Calculated properties

compound & space group & system & theory & remark & result \\
\hline
corundum (Al2O3) & - & C-for-O substitution, N↑ − N↓ equivalent to 2 μB at q = 0 and 1 μB at q = -1 & DD-r2SCAN & - & charge-state transition level (−/0) referenced to the VBM 4.88 eV; charge-state transition level (−/0) under the CBM 5.27 eV \\
Ir & No. 225 & V randomly substituted for Ir, c = 12.0/100 per lattice site & LDA on PBEsol geometries & - & N(E_F) 0.85 states/(eV atom) \\
dissociation of adsorbed SiH3CH3 into adsorbed SiH2CH3 and H on Co/Si-terminated CoSi(100) with 8.5 preadsorbed Cl atoms per nm² & - & surface cell area 1.17 nm² & RPBE//rev-vdW-DF2 & the surface itself rearranges; the reactant is unbound in this method, so this means little & reaction barrier measured from the adsorbed reactant 1.87 eV \\
H-covered Si(110) (one H on each first-layer Si) after incorporating 1.6 HCl units per nm² of surface & - & recoil ejection of SiHCl2 from the surface, whole SiHCl2 group kicked along the outward surface normal, 1 Si–Si bond to the surface, group's Si atom 1.09 Å below the topmost atom, 1.25 nm² cell, 0 K & HSE06 on r2SCAN geometries & the same calculation in r2SCAN missed its lab check on differences between elements' cohesive energies & single-point removal energy of neutral SiHCl2 with no geometry optimization 2.75 eV \\